First-principles data

[HSE06+D3] Hg2AsI (I-42d): theoretical smallest valence-to-conduction band separation at the same k-point = 0.64 eV, theoretical Eg^SOC = 0.48 eV, mass per unit volume = 7.59 g/cm3, decomposition energy ΔEd (compound minus competing phases) = 64 meV atom⁻¹
[PBEsol] PaMnC2 (P4/nmm): bulk modulus B0 = 248 GPa
[r2SCAN] Fe2GeS4 (I-42m): modulus of rigidity (G) = 23 GPa, Young's modulus E = 58 GPa
[r2SCAN] RuBe3 (I4mm): average volume per atom = 9.3 A^3/atom
[r2SCAN] CaGa4O7 (C2/c), (111) surface: surface energy per unit area = 1.09 J m⁻²
[PBEsol] CoNi2Si6 (Cmcm), (131) surface, no spin: WF = 4.89 eV
[r2SCAN+U] BiCu7O12 (Im-3): bulk modulus B0 = 201 GPa
[r2SCAN+rVV10] cubic BAs (F-43m), (211) surface (remark: may be polar): surface energy per unit area = 2.12 J m⁻²
[a fit to the RPA's screening (on r2SCAN's bands)] w-AlN: screening wave vector = 1.39 Å⁻¹
[the RPA on a reaction (on r2SCAN's orbitals)] Sn3IrF3 (R-3c), reaction: uptake_O2: RPA energy released on O2 uptake = 5.28 eV per molecule
[r2SCAN+rVV10] BiInS2(0001) surface (R-3m): surface energy per unit area = 0.26 J m⁻²
[r2SCAN] Lu2Co3Ga9 (Cmcm): average volume per atom = 15.0 A^3/atom